Simulation summary

compound & space group & system & theory & remark & result \\
\hline
bare Al(111) & - & ordered monolayer of the carboxylic acid C7HF5O2 (R-COOH → RCOO* + ½ H2, R = pentafluorophenyl), 2.9 molecules per nm², 1 per cell & rev-vdW-DF2 & this kind of calculation missed its lab check & monolayer thickness d between the uppermost atoms of the uncoated substrate and of the molecules, neglecting H 8.1 Å \\
InP & F-43m, #216 & ordered alloy with silicon at a site fraction x = 1/8 on the indium sublattice, charge-neutral In7SiP8 cell with F-43m symmetry, under [111] uniaxial tensile stress, remaining stresses zero & r²SCAN & - & elastic strain energy per atom under a tensile strain of 1% 0.6 meV/atom; elastic strain energy per atom under a tensile strain of 2.5% 3.6 meV/atom; elastic strain energy per atom under a tensile strain of 5% 15.0 meV/atom; elastic strain energy per atom under a tensile strain of 7.5% 34.8 meV/atom; elastic strain energy per atom under a tensile strain of 10% 62.3 meV/atom; elastic strain energy per atom under a tensile strain of 12.5% 96.4 meV/atom \\
ZrHfO4 & Pc, #7 & H interstitial neighboring a W-on-Hf substitution (H(i)–W(Hf)), polar orthorhombic phase, Hf and Zr in alternate (001) planes, charge -2, C1 symmetry, local vibrational mode: the 2nd highest of 3 & r²SCAN & - & harmonic frequency ω 1334 cm⁻¹; harmonic wavenumber with deuterium substituted for the hydrogen atom of the defect 965 cm⁻¹ \\
the gas-phase protolysis Si(NH2)(OCH3)3 + NH3 → Si(NH2)2(OCH3)2 + CH3OH & - & - & transition-state theory with Eckart tunneling on ωB97M-V//ωB97X-D3(BJ) & this method missed its lab check on rates & log10 of the high-pressure-limit rate constant (cm³ molecule⁻¹ s⁻¹) at 100 °C -29.9; log10 of the high-pressure-limit rate constant (cm³ molecule⁻¹ s⁻¹) at 200 °C -26.7; log10 of the high-pressure-limit rate constant (cm³ molecule⁻¹ s⁻¹) at 300 °C -24.6; log10 of the high-pressure-limit rate constant (cm³ molecule⁻¹ s⁻¹) at 400 °C -23.0 \\
hydroxylated monoclinic HfO2(-111), with 2.3 terminal OH and 2.3 bridging OH per nm² & - & reaction O-H* + O-Ga(OH)2* → (O)2Ga(OH)* + H2O (condensation; following O-H* + GaMe3 → O-GaMe2* + CH4 and then O-GaMe2* + H2O → O-GaMe(OH)* + CH4 and then O-GaMe(OH)* + H2O → O-Ga(OH)2* + CH4; the grafted Ga is bonded to one O and one OH of the surface), 1.31 nm² cell & transition-state theory on r²SCAN+rVV10 & not checked against measurements; the products lie above the transition state & base-10 logarithm of the barrier-crossing rate constant in s⁻¹ at 100 °C -3.9; base-10 logarithm of the barrier-crossing rate constant in s⁻¹ at 200 °C -0.4; base-10 logarithm of the barrier-crossing rate constant in s⁻¹ at 300 °C 1.8; base-10 logarithm of the barrier-crossing rate constant in s⁻¹ at 400 °C 3.4 \\
monoclinic ZrO2 & P21/c, #14 & Sc-on-Zr substitution neighboring a F-on-O substitution (ScZr–FO), charge +1, spin 1/2, on the O site with 3 Zr at a mean 2.09 Å, about C1 symmetry, nucleus: O with 3 Zr at 2.04 to 2.22 Å, 2.69 Å from the atom with the most spin & DD-PBE0 on HSE06 geometries & - & isotropic part of the ¹⁷O hyperfine tensor -11.2 MHz; ¹⁷O anisotropic HFCC A_aniso (A∥ = A_iso + 2A_aniso) -12.1 MHz; e²qQ/h for ¹⁷O -1.69 MHz; Voronoi spin population of the atom 0.070 electrons \\
H-terminated Si(111) with 7.8 H per nm² replaced by F & - & one impact of a neutral 25 eV Ar atom, normal incidence at 0 K, aimed 0.1 Å off the highest Si, the path missing an F 1.6 Å above the top by 0.10 Å and a top-level Si by 0.10 Å, when the force on the projectile is largest & PBEsol on r²SCAN geometries & not checked against measurements; one trajectory, not a mean & potential energy U, with U = 0 for the slab at rest and the projectile infinitely far away 11.82 eV \\
InAs(110) surface without adsorbates & - & reaction Ti(NMe2)4 → Ti(NMe2)3* + NMe2* (dissociative adsorption), slab model with a 1.57 nm² lateral cell & HSE06-D3(BJ)//r²SCAN+rVV10 & r2SCAN+rVV10 missed its lab check on barriers; a higher saddle may lie on the way; the saddle covers only a later part of the step; the saddle covers only part of the step & backward reaction barrier 0.16 eV \\
strontium-doped Hf0.5Zr0.5O2 in the polar Pca2_1 phase, Sr on 3.12% of cation sites with compensating V_O on 1.56% of O sites & - & +2% biaxially strained (001) film, disorder represented by a single Zr16Hf15SrO63 SQS, concerted polarization flip, polar and spacer layers exchanging roles & GGA-PBEsol & not checked against measurements & switching barrier E_b 16.7 meV per formula unit; ΔE(reversed − initial), same dopant site occupancy 11.7 meV per formula unit; switched charge density along c divided by two (P_s) 42.6 μC cm⁻² \\
hexagonal Ti3SiC2 & P63/mmc, #194 & O bound to the Ti vacancy, lowest of the inequivalent Ti sites, O coordinated by 3 Ti, one Si atom relocated from its own site to an Ti site, vacancy formation included, O from H2O releasing H2, removed Ti referenced to the pure element & r²SCAN+rVV10 on rescaled r²SCAN geometries & not checked against measurements & energy of solution ΔE_sol (ZPE not included) 3.30 eV; E_sol incl. r2SCAN ZPE 3.08 eV \\
bare Cu(100) & - & C atom (bonded to H and 2 C, and to Cu of the surface; one of 5 alike) of intact adsorbed aniline, coverage 0.99 per nm² & r²SCAN ΔSCF on r²SCAN+rVV10 geometries & not checked against measurements & core-level C 1s binding-energy shift (relative to C bonded to H and 2 C in gaseous aniline, a mean over 5 such atoms, after adding the adsorbate-free surface's work function) -0.58 eV; initial-state part of the C 1s shift (relative to C bonded to H and 2 C in gaseous aniline, a mean over 5 such atoms, after adding the adsorbate-free surface's work function) 2.29 eV; final-state (screening) part of the C 1s shift (relative to C bonded to H and 2 C in gaseous aniline, a mean over 5 such atoms, after adding the adsorbate-free surface's work function) -2.87 eV \\
cubic Au & Fm-3m, #225 & Sc substituting for Au at the (111) coherent twin boundary, relative to the bulk site & RPBE on rescaled r²SCAN geometries (VASP) & not checked against measurements & site energy at 0.0 Å from the fault center (hexagonal stacking) 0.020 eV; segregation energy in a cubic-stacked layer 2.4 Å from the fault centre -0.008 eV \\
amorphous In-Ga-Zn oxide (In:Ga:Zn = 1:2:1) & - & Ga atom (bonded to 4 O; 3.32 Å from the defect) at interstitial H (charge +1; as a hydroxyl; nearest metals Ga at 2.4 Å, Zn at 2.6 Å, Ga at 2.7 Å, Ga at 3.3 Å and In at 3.4 Å) & HSE06 on r²SCAN geometries & such values missed their lab check; a learned potential made the glass; the sign means little, as η is near 1 & ⁷¹Ga C_Q -12.0 MHz \\
clean (111) surface of bixbyite In2O3 & - & ligand transfer O* + SOF2 → O-SOF* + F*, which hands F to a top In atom (originally bonded to 5 O), periodic surface cell, 1.78 nm² in area & HSE06-D3(BJ)//r²SCAN+rVV10 & not checked against measurements & energy of the product relative to the separated reactants -0.93 eV \\
cubic TiN & Fm-3m, #225 & In-on-Ti substitution (InTi) & r²SCAN & - & In Bader charge 1.73 e; atomic magnetic moment of indium 0 Bohr magnetons; closest In-N contact 2.19 Å \\
(110)-oriented In0.5Ga0.5As with a clean surface & - & etch step (*As)(*Cl)GaCl2 → the surface without it + GaCl3(g) (GaCl3 leaving; once the site has reacted with 3 Cl2), periodic surface cell, 1.46 nm² in area & RPBE//r²SCAN+rVV10 & not checked against measurements; the alloy is an ordered stand-in & ΔE_rxn (to separated products) -0.02 eV \\
GaAs & - & O-on-As substitution neighboring an As antisite on the Ga site (OAs–AsGa), charge 0, spin 1/2, about C3v symmetry, nucleus: Ga with 1 O at 1.98 Å and 3 As at 2.45 to 2.51 Å, 3.82 Å from the atom with the most spin, mean of 3 alike & r²SCAN on HSE06 geometries & this charge is never the stable one; the cell is far too small for this state; the isotropic part lacks core polarization; in a test radical the isotropic part was over 25% off the all-electron value & A_iso(⁶⁹Ga) 421 MHz; dipolar hyperfine coupling T(⁶⁹Ga) (A∥ = A_iso + 2T) 5.76 MHz \\
F-precovered Ir(111) (13.6 F per nm²) with adsorbed HI & - & slab area 1.03 × 10⁻¹⁴ cm² per cell & optB88-vdW//rev-vdW-DF2 & the same calculation in rev-vdW-DF2 missed its lab check on clean surfaces; an adsorbed state may be short-lived & binding energy to the surface (negative if bound) -1.64 eV \\
zinc-blende SiGe & F-43m & vacancy of Si next to interstitial O, an ordered alloy, net spin 0 μB at charge 0 and 1 μB at charge -1 & HISS & the same atoms are lower as another defect & mass-weighted atomic displacement between the relaxed 0 and -1 charge states 2.47 amu^½ Å; largest single-atom relaxation between charge states 0 and -1 0.13 Å \\
h-BN & - & O-on-N substitution neighboring an Al-on-B substitution (ON–AlB), at the measured lattice, charge -1, atom: O with 2 B at 1.43 Å and 1 Al at 1.91 Å, part of the defect & HSE06 ΔSCF on r²SCAN geometries & such values missed their lab check & O 1s core-level shift with respect to O_N in the +1 charge state -3.70 eV \\
amorphous SiO2 with 4.1 OH per nm² & - & etch step (*O)SiF3 + HF(g) → *OH + SiF4(g) (HF breaking the last Si-O back bond; once the site has reacted with 2 HF), at a site where one Si atom starts bonded to F at 1.56, F at 1.57, F at 1.57, O at 1.60 Å, 1.45 nm² cell & transition-state theory on ωB97M-V//r²SCAN+rVV10 & r2SCAN+rVV10 missed its lab check on barriers; a lower path may exist; one patch of a glass that a learned potential made; one site of one small amorphous model; the surface is metastable, as it has a lower form & log10(k/s⁻¹) from the adsorbed state at 25 °C -10.4; log10(k/s⁻¹) from the adsorbed state at 250 °C -0.7; log10(k/s⁻¹) from the adsorbed state at 600 °C 4.4 \\
wurtzite AlN & P63mc & Mn on Al's site, charge -1, spin 5/2, about C3v symmetry, nucleus: Al with 4 N at 1.89 Å, 4.99 Å from the atom with the most spin & r²SCAN on HSE06 geometries & the isotropic part lacks core polarization & isotropic hyperfine parameter a for ²⁷Al 1.65 MHz; axial part b of the aluminum-27 hyperfine interaction (A∥ = A_iso + 2b) 0.27 MHz \\
(001)-cut slab of alpha-PbO2-type TiO2 (Pbcn) with 6 cationic layers and vacuum on both sides & - & indexed with a = 4.5 Å, b = 5.5 Å, c = 4.9 Å, (2×1) slab, each surface with 5 adsorbed H2O per 50 Å² & r²SCAN+rVV10 & not checked against measurements; these methods wrongly put other TiO2 phases below rutile & 0 K formation energy E_f relative to bulk rutile (P42/mnm) and H2O(g) -152.5 meV per cation; relative energy of the corresponding bulk phase (bulk rutile, P42/mnm, taken as zero) -26.6 meV per cation \\
second transition state in the aqueous oxidation of the Si-H bond of Si(OSiH3)2(SiH3)-H (a cluster model of silicon's native oxide) by H2SO5 & - & 3 further explicit waters, etchant at 1 mol/L, its parts already together, multistep oxidation; at this point: H-O forms, Si-H breaks, O-O breaks and 3 H transfers & ωB97M-V/SMD//B3LYP-D4 & - & Wiberg bond order (WBO) of the silicon–hydrogen bond to the leaving group 0.60; net atomic charge of the silicon centre from intrinsic atomic orbitals 1.26 e; IAO charge on the leaving H -0.21 e \\
bare Nb(110) & - & ordered monolayer of the amine C8H19N (R-NH2 → RNH2*, R = octyl), 5.21 molecules per nm², 2 per cell & optB88-vdW on rev-vdW-DF2 geometries & not checked against measurements & reaction energy per molecule relative to the uncoated surface and gas-phase molecules (negative = favorable) -1.72 eV \\
C on O's site with added H near the interface of amorphous SiO2 on amorphous InGaZnO4 (model 2) & - & 3.7 Å into the amorphous InGaZnO4 from interface 1 & HSE & one site in one model; the passivant doesn't stay bonded at the defect; its depth differs with its charge & total spin magnetisation in charge state +7 0.00 Bohr magnetons \\
Si3H8(ads) → SiH3SiHSiH3(ads) + H(ads) on Mo3Si(110) (Si termination, F precoverage 14.8 nm⁻²) & - & slab area 1.35 × 10⁻¹⁴ cm² per cell & harmonic transition-state theory on rev-vdW-DF2 & this method missed its lab check on clean surfaces' barriers; the surface itself rearranges; the layer rearranges into a lower form than its reference; counts from the reactant's rearranged layer; may include a further rebuilding of the surface & log10(k_rev/s⁻¹) at 300 °C, per site at unit coverages 4.4 \\
amorphous InGaZnO4 surface with OH at an areal density of 6.9 nm⁻² & - & In atom (in C5H8InO3; bonded to 3 O, and to 3 O of the surface) of the adsorbed product of the step O-In(acac)2* + H2O → O-In(OH)(acac)* + Hacac (earlier: In(acac)3 binds at O-H and loses acac as Hacac), adsorbed at a surface density of 0.86 × 10¹⁴ per cm² & PBEsol ΔSCF on r²SCAN+rVV10 geometries & its lab check passed, but had no case like this; one small patch, and a learned potential made the glass; the surface is metastable, as it has a lower form; the product may have lower forms & In 3d5/2 CLS relative to the substrate component 0.24 eV \\
cubic Al3InP4 & P-43m, #215 & F interstitial (F(i)), ordered alloy & r²SCAN with HSE06 band edges & a lower state may be missing; the host's gap may be too narrow & (+/−) CTL above the VBM 0.51 eV; (+/−) CTL below the CBM 1.89 eV \\
β-Ga2O3 & - & Li interstitial neighboring a Li-on-Ga substitution (Li(i)–Li(Ga)), charge 0, spin 1/2, on the Ga site with 4 O at a mean 1.84 Å, about C1 symmetry, nucleus: Li with 3 O at 1.79 to 1.95 Å, 1 Li at 2.24 Å and 1 Ga at 2.49 Å, part of the defect, 3.14 Å from the atom with the most spin & HSE & a lower, rearranged state exists; the sign means little, as η is near 1 & C_Q(⁷Li) 0.33 MHz; η_Q 0.92 \\
In-Ga-Zn oxide (amorphous, 1:4:1 metal atomic ratio) & - & Zn atom (bonded to 4 O; to 5 O without the defect; 3.80 Å from the defect) at an O vacancy with one H 2.6 Å away (charge -1; as H on metal; the missing O was bonded to 1 In and 2 Ga; the metals nearest to the vacant site are Ga at 1.4 Å, In at 1.9 Å, Ga at 2.1 Å, Zn at 3.1 Å and Ga at 3.4 Å) & HSE06 on r²SCAN geometries & such values missed their lab check; a learned potential made the glass; metals trap two of the electrons, and in HSE06 such forms are almost never as stable as charge +1 & C_Q (e²qQ/h) of ⁶⁷Zn -18.3 MHz \\
4H-SiC & P63mc, #186 & C self-interstitial neighboring a Mg-on-Si substitution (C(i)–Mg(Si)), quasi-cubic (k) Si site, total magnetic moment 0 μB for q = +2 and 1 μB for q = +1, metastable configuration for q = +1 & r²SCAN & the same atoms are lower as another defect; such values missed their lab check & spectral width of the emission at T = 0 K (e⁻ capture, initial q = +2) 0.37 eV \\